DFT results

| Crystal | System | Functional | Remark | Result |
|---|---|---|---|---|
| amorphous Al2O3 with 7.2 OH per nm² | C atom (bonded to 3 H and N; one of 4 alike) of intact adsorbed Zr(NEtMe)4, coverage 0.45 per nm² | PBEsol ΔSCF on r2SCAN+rVV10 geometries | not checked against measurements; one small patch, and a learned potential made the glass; the surface is metastable, as it has a lower form; at best metastable, as a reacted form is lower; a bond of the surface opens | ΔBE C 1s vs. isolated Zr(NEtMe)4 molecule (C bonded to 3 H and N, 4-atom average) -0.31 eV |
| pristine (10-10)-oriented slab of wurtzite-phase ZnO | C atom (in C4H12NSi; bonded to 3 H and C; one of 2 alike) of the adsorbed product of the step SiH2(NEt2)2 → SiH2(NEt2)* + NEt2*, surface coverage 0.75 nm⁻² | HSE06 ΔSCF on r2SCAN+rVV10 geometries | not checked against measurements; the product may have lower forms | shift in C 1s core-electron binding energy from that of C bonded to 3 H and C in gas-phase SiH2(NEt2)2 0.19 eV |
| clean (010) face of orthorhombic NiSi (Pnma, shortest axis b) | C atom (bonded to 3 H and N; one of 8 alike) of intact adsorbed Sn(NMe2)4, surface coverage 0.44 nm⁻² | RPBE ΔSCF on r2SCAN+rVV10 geometries | not checked against measurements; the thin slab distorts; the surface is metastable, as it has a lower form; at best metastable, as a reacted form is lower; a charge-transfer final state, so the main line may lie higher | work-function-corrected C 1s binding energy shift (adsorbate-free surface Φ added) from C bonded to 3 H and N in tetrakis(dimethylamido)tin(IV) vapour -1.13 eV |
| clean W(110) surface | C atom (bonded to 2 H, N and C) of intact adsorbed BuNH2, surface coverage 0.88 nm⁻² | r2SCAN ΔSCF on r2SCAN+rVV10 geometries | not checked against measurements | core-level C 1s binding-energy shift (relative to C bonded to 2 H, N and C in gaseous BuNH2, after adding the adsorbate-free surface's work function) -0.37 eV; initial-state part of the C 1s shift (relative to C bonded to 2 H, N and C in gaseous BuNH2, after adding the adsorbate-free surface's work function) 2.01 eV; final-state (screening) part of the C 1s shift (relative to C bonded to 2 H, N and C in gaseous BuNH2, after adding the adsorbate-free surface's work function) -2.38 eV |
| clean Cu(100) surface | C atom (in C2H6N; bonded to 3 H and N; one of 2 alike) of the adsorbed product of the step Ti(NMe2)4 → Ti(NMe2)3* + NMe2*, surface coverage 0.99 nm⁻² | RPBE ΔSCF on r2SCAN+rVV10 geometries | not checked against measurements; the product may have lower forms | core-level C 1s binding-energy shift (relative to C bonded to 3 H and N in gaseous Ti(NMe2)4, a mean over 8 such atoms, after adding the adsorbate-free surface's work function) -1.15 eV |
| clean monoclinic HfO<sub>2</sub>(-111) surface | C atom (in C4H10Ga; bonded to 3 H and C; 2.3 Å above the adsorbate-free surface's top heavy atom) of the adsorbed product of the step GaEt3 → GaEt2* + Et*, surface coverage 0.76 nm⁻² | PBEsol ΔSCF on r2SCAN+rVV10 geometries | not checked against measurements; the product may have lower forms | C 1s core-level shift (CLS) referenced to the C atom with 3 H and one C as neighbors in an isolated GaEt3 molecule -0.36 eV |
| Ru(0001) surface with a monolayer of hydrogen adsorbed at fcc hollow sites | C atom (bonded to 3 H and Al; one of 2 alike) of intact adsorbed AlHMe2, surface coverage 0.99 nm⁻² | PBEsol ΔSCF on r2SCAN+rVV10 geometries | not checked against measurements; a bond of the surface opens | core-level C 1s binding-energy shift (relative to C bonded to 3 H and Al in gaseous AlHMe2, after adding the adsorbate-free surface's work function) -1.81 eV |
| bare β-Si3N4(0001) | C atom (in C5H5; bonded to H and 2 C; one of 4 alike) of reacted MgCp2 (split into C5H5Mg (on N and Si) and C5H5 (on Si)), coverage 0.67 per nm² | HSE06 ΔSCF on r2SCAN+rVV10 geometries | not checked against measurements; the surface is metastable, as it has a lower form; other products may be lower | C 1s binding energy shift relative to C bonded to H, 2 C and Mg in gas-phase MgCp2 -0.37 eV |
| clean GaAs(110) slab | C atom (bonded to 3 H and N; one of 6 alike) of intact adsorbed SiH(NMe2)3, surface coverage 0.74 nm⁻² | PBEsol ΔSCF on r2SCAN+rVV10 geometries | not checked against measurements | ΔBE(C 1s) vs. C bonded to 3 H and N in SiH(NMe2)3(g) 0.00 eV |
| (101) face of alpha-cristobalite SiO<sub>2</sub> carrying 4.9 hydroxyls per square nanometre as single silanols | C atom (in C8H21HfN2; bonded to 2 H, N and C; C-N 1.46 Å, C-C 1.53 Å; one of 3 alike) of the adsorbed product of the step O-Hf(NEt2)3* → O-HfH(NEt2)2* + EtN=CHMe (earlier: Hf(NEt2)4 binds at O-H and loses NEt2 as HNEt2), surface coverage 0.61 nm⁻² | PBEsol ΔSCF on r2SCAN+rVV10 geometries | not checked against measurements; the product may have lower forms | core-level C 1s binding-energy shift (relative to C bonded to 2 H, N and C in gaseous Hf(NEt2)4, a mean over 8 such atoms) -0.11 eV |
| bare 2×2 adatom–rest-atom reconstructed (111) face of Si | C atom (in CH3; bonded to 3 H, and to Si of the surface) of reacted AlMe2Cl (split into CH3AlCl (on Si) and CH3 (on Si)), surface coverage 0.65 nm⁻² | PBEsol ΔSCF on r2SCAN+rVV10 geometries | not checked against measurements; the real surface's full reconstruction is left out; other products may be lower | C 1s core-level shift (CLS) referenced to C coordinated by 3 H and Al in the free AlMe2Cl molecule -1.00 eV |
| hydroxyl-covered hexagonal La<sub>2</sub>O<sub>3</sub>(0001) bearing 10.0 OH groups per square nanometer | C atom (bonded to O and 2 C) of intact adsorbed acetylacetone (enol), surface coverage 0.83 nm⁻² | PBEsol ΔSCF on r2SCAN+rVV10 geometries | not checked against measurements; one of several forms of this termination; the surface is metastable, as it has a lower form; at best metastable, as a reacted form is lower; a bond of the surface opens; a little less sure, as it converged slowly | ΔBE(C 1s) vs. C bound to O and 2 C in Hacac(g), with bonds of 1.31, 1.38 and 1.49 Å to heavy atoms -2.90 eV |
| clean TiN(100) slab | C atom (in C12H29N3Ta; bonded to N and 3 C) of the adsorbed product of the step Ta(NtBu)(NEt2)3 → Ta(NtBu)(NEt2)2* + NEt2*, surface coverage 0.86 nm⁻² | RPBE ΔSCF on r2SCAN+rVV10 geometries | not checked against measurements; the product may have lower forms; the hole is probably overscreened in this small cell | core-level C 1s binding-energy shift (relative to C bonded to N and 3 C in gaseous Ta(NtBu)(NEt2)3, after adding the adsorbate-free surface's work function) -1.07 eV |
| SiO2 on 4H-SiC(11-20) | C atom (bonded to 1 C at 1.58 Å and 3 Si at 1.89 to 1.96 Å; 1.7 Å from the defect's centre; 3.7 Å into the 4H-SiC from the interface) at a Si vacancy (charge -1; spin moment 1 μB; 2.2 Å into the 4H-SiC from the interface) in a stack | r2SCAN ΔSCF on HSE06 geometries | atoms' shifts narrowly missed their lab check; one small model of the interface; the mean of any spin-split line; includes a wider rearrangement of the stack; atoms move off their sites | ΔBE(C 1s) vs. the interior average of defect-free 4H-SiC 0.45 eV |
| clean anatase TiO<sub>2</sub>(101) surface | C atom (in C4H12HfN2; bonded to 3 H and N; one of 4 alike) of the adsorbed product of the step Hf(NMe2)3* → Hf(NMe2)2* + NMe2* (earlier: Hf(NMe2)4 dissociates at its bond to NMe2), surface coverage 0.86 nm⁻² | HSE06 ΔSCF on r2SCAN+rVV10 geometries | not checked against measurements; the product may have lower forms | carbon 1s core-electron binding-energy shift relative to C bonded to 3 H and N in gaseous Hf(NMe2)4, averaged over 8 such atoms -0.38 eV |
| amorphous Ta2O5 with 4.7 OH per nm² | C atom (in C4H10AlO; bonded to 3 H and Al) of the adsorbed product of the step O-H* + AlMe2(OiPr) → O-AlMe(OiPr)* + CH4, coverage 0.79 per nm² | PBEsol ΔSCF on r2SCAN+rVV10 geometries | not checked against measurements; one small patch, and a learned potential made the glass; the surface is metastable, as it has a lower form; the product may have lower forms | C 1s binding energy shift relative to C bonded to 3 H and Al in gas-phase AlMe2(OiPr) -1.68 eV |
| clean Pd(111) surface | C atom (bonded to H, 2 C and Ru; C-C 1.43 to 1.44 Å, C-Ru 2.17 Å; one of 3 alike) of intact adsorbed Ru(EtCp)2, surface coverage 0.95 nm⁻² | RPBE ΔSCF on r2SCAN+rVV10 geometries | not checked against measurements; partly dissociated, with a bond stretched by over 18% | core-level C 1s binding-energy shift (relative to C bonded to H, 2 C and Ru in gaseous Ru(EtCp)2, a mean over 3 such atoms, after adding the adsorbate-free surface's work function) -0.17 eV |
| Si<sub>0.5</sub>Ge<sub>0.5</sub>(100)-2×1 with 1 ML of Cl (one on every dimer atom) | C atom (in CH3; bonded to 3 H, and to Ge of the surface) of reacted AlMe2(OiPr) (split into C4H10AlClO (with Cl from the slab, with no bond to the surface) and CH3 (on Ge)), surface coverage 0.82 nm⁻² | r2SCAN ΔSCF on r2SCAN+rVV10 geometries | not checked against measurements; one random arrangement of the alloy; other products may be lower | C 1s binding energy shift relative to C bonded to 3 H and Al in gas-phase AlMe2(OiPr) -0.07 eV; initial-state part of the C 1s shift (relative to C bonded to 3 H and Al in gaseous AlMe2(OiPr)) 2.23 eV; core-hole screening (final-state) term of the C 1s binding energy shift w.r.t. C with 3 H and one Al neighbors in gas-phase DMAI -2.30 eV |
| (0001)-oriented AlN with three-quarters of a monolayer of fluorine atoms, referenced to the topmost aluminum layer | C atom (bonded to 3 H and Ga, and to Al of the surface; C-Ga 2.00 Å, C-surface Al 2.13 Å) of intact adsorbed GaMe3, surface coverage 1.00 nm⁻² | r2SCAN ΔSCF on r2SCAN+rVV10 geometries | not checked against measurements; the slab has an unscreened polarization field; at best metastable, as a reacted form is lower; a bond of the surface opens | C 1s core-level shift relative to C bonded to 3 H and Ga in gas-phase GaMe3 0.66 eV; C 1s initial-state shift with respect to C bound to 3 H and Ga in the gas-phase GaMe3 molecule 2.08 eV; final-state relaxation contribution to the C 1s BE shift with respect to the C atom bonded to 3 H and Ga in the gas-phase TMG molecule -1.42 eV |
| bare cubic TaN(100), distorted | C atom (bonded to 2 F and C, and to Ta of the surface; C-F 1.37 to 1.47 Å, C-C 1.51 Å, C-surface Ta 2.28 Å) of intact adsorbed hexafluorobutadiene, coverage 0.65 per nm² | RPBE ΔSCF on r2SCAN+rVV10 geometries | not checked against measurements; the thin slab distorts; the surface is metastable, as it has a lower form; the slab is probably too thin, so it may be 0.4 eV off; at best metastable, as a reacted form is lower | C 1s CLS (reference: C bonded to 2 F and C in C<sub>4</sub>F<sub>6</sub> gas, adsorbate-free surface WF added) -4.44 eV |
| hydroxylated monoclinic ZrO<sub>2</sub>(-111) surface (4.5 bridging OH/nm²) | C atom (bonded to H, 2 C and Pt; one of 3 alike) of intact adsorbed Pt(MeCp)Me3, surface coverage 0.75 nm⁻² | r2SCAN ΔSCF on r2SCAN+rVV10 geometries | not checked against measurements | core-level C 1s binding-energy shift (relative to C bonded to H, 2 C and Pt in gaseous Pt(MeCp)Me3, a mean over 3 such atoms) -0.67 eV; initial-state part of the C 1s shift (relative to C bonded to H, 2 C and Pt in gaseous Pt(MeCp)Me3, a mean over 3 such atoms) 0.34 eV; final-state (screening) part of the C 1s shift (relative to C bonded to H, 2 C and Pt in gaseous Pt(MeCp)Me3, a mean over 3 such atoms) -1.01 eV |
| gaseous imidazole | C atom (bonded to H, C and N; the lower in binding energy of 2 such), free molecule | all-electron r2SCAN ΔSCF on r2SCAN+rVV10 geometries | - | carbon 1s core-electron binding energy shift (ΔCEBE) from C bonded to 4 H in gaseous CH<sub>4</sub> -0.02 eV |
| 4H-SiC | point defect Be<sub>C</sub>, 4H polytype, charge +4, on the C site with 4 Si at 1.89 Å, atom: C with 1 Be at 1.83 Å and 4 Si at 1.86 to 2.00 Å, 1.8 Å from the defect | r2SCAN ΔSCF | such values missed their lab check | C 1s core-level shift relative to the same site in the perfect crystal 2.43 eV; C 1s binding energy minus its site-averaged value in the defect-free lattice 2.40 eV; C 1s initial-state CLS vs. the equivalent site in defect-free bulk 2.60 eV; final-state term of the C 1s CLS (referenced to the equivalent site in the defect-free bulk) -0.17 eV |
| clean Ir(111) surface | C atom (bonded to 3 H and N; one of 4 alike) of intact adsorbed SiMe2(NMe2)2, surface coverage 0.98 nm⁻² | r2SCAN ΔSCF on r2SCAN+rVV10 geometries | not checked against measurements | C 1s CLS (reference: C bonded to 3 H and N in gaseous BDMADMS, adsorbate-free surface WF added) 0.05 eV |